DFT results

rhombohedral Ge₄SiC₅ (No. 160), external pressure of 2 GPa by r2SCAN+rVV10 => unit cell dimension a 3.009 Å, unit-cell parameter c 47.09 Å, density 5.109 g/cc, mean nearest-neighbour distance 1.876 Å, shortest Si–neighbor distance in the first coordination shell 2.438 Å, first-shell Si bond distance (max.) 2.438 Å
cubic ScSrBa₂O₆ (No. 225) by r2SCAN meta-GGA => unit cell dimension a 8.788 Å, density 4.925 g/cc, mean nearest-neighbour distance 2.293 Å, shortest Sc–neighbor distance in the first coordination shell 2.053 Å, first-shell Sc bond distance (max.) 2.053 Å